{"compound": "Ni4Ir2Pt3", "space_group": "C2/m", "system": "Mössbauer signal from 193Ir nuclei", "method": "DFT-r2SCAN", "quadrupole splitting (Ir) [mm/s]": 0.36, "field gradient Vzz (Ir) [×10²¹ V/m²]": 2.16, "field gradient's asymmetry (Ir)": 0.69}